At the CCSD(T)//ωB97X-D3(BJ) level, the gas-phase dissociative electron attachment e⁻ + HfCpH2 → HfCpH + H⁻ (remark: not checked against measurements; a ground state's spin is unsure; a structure keeps a stray imaginary mode) shows a thermodynamic threshold energy at 0 K of 2.40 eV.
According to HSE06-D3(BJ)//r2SCAN+rVV10, the reaction In(acac)2* + F* → In vacancy + InF(acac)2(g) at a top In atom (originally bonded to 3 O and 3 F) on fluorinated bixbyite In2O3(111), with 3.4 F per nm² (1.78 nm² cell) (remark: not checked against measurements; a state may be metastable) has a desorption energy of the etching product of 5.20 eV.
According to r2SCAN+rVV10, polar orthorhombic (Pca21) Hf0.5Zr0.5O2 with Zn on 3.12% of the cation sites and compensating vacancies on 1.56% of the O sites (no applied stress, one SQS realization with cell contents Zr16Hf15ZnO63) has a mean Zn charge state from Bader partitioning, positive for electron loss of 1.37 e, a mean Hf charge state from Bader partitioning, positive for electron loss of 2.73 e, a mean Zr charge state from Bader partitioning, positive for electron loss of 2.69 e and a mean O charge state from Bader partitioning, positive for electron loss of -1.35 e.
According to ωB97M-V//r2SCAN+rVV10, the ligand transfer F* + SiCl2(CH3)2 → Cl* + SiFCl(CH3)2, which hands Cl to a top La atom (originally bonded to 9 F) on (0001)-oriented LaF3 surface (A = 1.33 nm² per surface cell) (remark: not checked against measurements; other bonds change too) has an energy of the separated products relative to the separated reactants of -0.62 eV, an energy of reaction from the isolated reactants to the adsorbed products, without desorption of -1.45 eV and an E_des of the gaseous product of 0.83 eV.
According to optB88-vdW//rev-vdW-DF2, the surface dissociation step CH3N(C)CH2CH2N(CH2)CH3* + * → CH3N(C)CH2CH2N(CH)CH3* + H* on Al/Co-terminated CoAl(110) (remark: the same calculation in rev-vdW-DF2 missed its lab check) has an activation energy (Ea) relative to the adsorbed reactant state of 0.26 eV.
According to r2SCAN, Si3Ge (P-4m2) with Sb on 4.17% of the Si sites (1.5×10²¹ cm⁻³) (ordered alloy, periodic array of neutral dopants, site beside 2 Si and 2 Ge, at the undoped r2SCAN lattice, site symmetry mm2, no spin-orbit coupling) (remark: not checked against measurements; another form is close in energy, and other methods may prefer it) has a number of free electrons per dopant atom of 1.
According to r2SCAN, a Zn atom (bonded to 4 O; 2.76 Å from the defect) at interstitial H (charge +1; as a hydroxyl; nearest metals Zn at 2.3 Å, In at 2.5 Å, Zn at 2.6 Å, Ga at 2.6 Å and Zn at 2.8 Å) in InGaZnO4 in the amorphous phase (remark: not checked against measurements; a learned potential made the glass; without the cell's charged background, about 0.2 eV higher per unit of positive charge; with the core hole its sign may differ) has an initial-state Zn 1s core-level binding energy shift relative to the Zn average in the defect-free film of 0.36 eV and a defect-induced initial-state shift in the Zn 1s binding energy of the same atom of 0.05 eV.
At the transition-state theory on ωB97M-V//r2SCAN+rVV10 level, the reaction C3H9Si* + H2O → C3H10OSi + H* at a full inhibitor layer of (dimethylamino)trimethylsilane (bound by SiMe3(NMe2) + H* → SiC3H9* + C2H7N; 3.4 per nm²) on amorphous TiO2 with 4.1 OH per nm² (1.46 nm² cell, gas at 10 Pa) (remark: r2SCAN+rVV10 missed its lab check on layers' densities and losses; one patch of a glass that a learned potential made; with estimated vibrations) shows a decadic logarithm of the rate coefficient in s⁻¹ for reaction out of the adsorbed state at 250 °C of -0.8.
At the scalar-relativistic r2SCAN level, a pair of neutral Mg and Re atoms in vacuum (lowest electronic state found, unrestricted calculation) shows an expectation value of S² at a separation of 2 Å of 4.11, an expectation value of S² at a separation of 2.2 Å of 8.82, an expectation value of S² at a separation of 2.4 Å of 8.86 and an expectation value of S² at a separation of 2.6 Å of 8.90.
At the PBEsol level, randomly distributed N interstitials in Ir (Fm-3m) (12.0 defects per 100 lattice sites) shows an rms displacement u_rms of atoms from their lattice sites of 0.19 Å, a largest principal strain against the perfect crystal at equal volume (in any cell, uncertain by up to 2 points) of 0.5 % and an average interstitial–Ir coordination number of 4.
At the r2SCAN+rVV10 level, a T-phase (P42/nmc) Hf0.5Zr0.5O2 (101) film with 5 layers of metal ions and vacuum on both sides (indexed with a = 3.6 Å, b = 3.6 Å, c = 5.2 Å, alternating Hf/Zr planes, (2×1) surface cell, unpassivated) (remark: not checked against measurements) shows a surface excess stress parallel to the cell edge of length 14.32 Å (positive values indicate tension) of 5.72 N/m, a surface stress perpendicular to the 14.32 Å cell edge (tensile positive) of 4.90 N/m and a magnitude of the shear component of the surface stress along the 14.32 Å axis of 0.04 N/m.
At the ωB97X-D3(BJ) level, gaseous RuCpEt(CO)2⁻ (doublet, anion of: dicarbonyl(cyclopentadienyl)(ethyl)ruthenium) shows a zero point energy (ZPE) of 4.479 eV.
At the HSE06 on r2SCAN geometries level, an In atom (neighbours O at 2.01, 2.04, 2.09 and 2.10 Å; nearest metal In at 3.16 Å; 2.5 Å from the defect) at interstitial H (charge +1; as a hydroxyl; nearest metals In at 2.5 Å, In at 2.7 Å, In at 2.8 Å, In at 2.8 Å and In at 2.9 Å) in a-InZnO (In:Zn = 5:1) (remark: such values missed their lab check, which had only other elements; a learned potential made the glass) shows a ¹¹⁵In C_Q of -226 MHz and an electric field gradient asymmetry parameter of 0.33.
At the r2SCAN level, Co on Ga's site in beta-Ga2O3 (C2/m) (in its lowest form at each charge) (remark: the supercell may bias an open shell's anisotropy; not checked against measurements) shows an algebraically smallest eigenvalue of Pij, the elastic dipole tensor, in the -1 charge state with EF at the valence-band edge (positive if the crystal expands) of 3.4 eV, an intermediate principal component of the defect elastic dipole in charge state -1, Fermi energy at the valence-band maximum, positive for a defect that expands the host of 4.1 eV and a largest principal elastic dipole component, q = -1, Fermi level referenced to and set at the VBM (positive sign for lattice dilation) of 5.0 eV.
At the RPBE//rev-vdW-DF2 level, the dissociation of adsorbed SiICH3 into adsorbed CH3 and SiI on the Si-terminated (112) surface of tetragonal WSi2 (remark: the surface itself rearranges; a much lower path may exist) shows an activation energy (Ea) relative to the adsorbed reactant state of 1.32 eV.
At the B3LYP-D4/C-PCM level, GeH(SiH3)F-H + OH⁻ (aqueous Ge-H cleavage, SiGe cluster model) (associative attack at 1 molar etchant, with 3 more water molecules included explicitly) (remark: this method missed its lab check; ωB97M-V's barriers for Ge and SiGe are far above those from measured etch rates) shows a free energy rise between the two structures that determine the ωB97M-V barrier (25 °C) of 104.8 kJ mol⁻¹.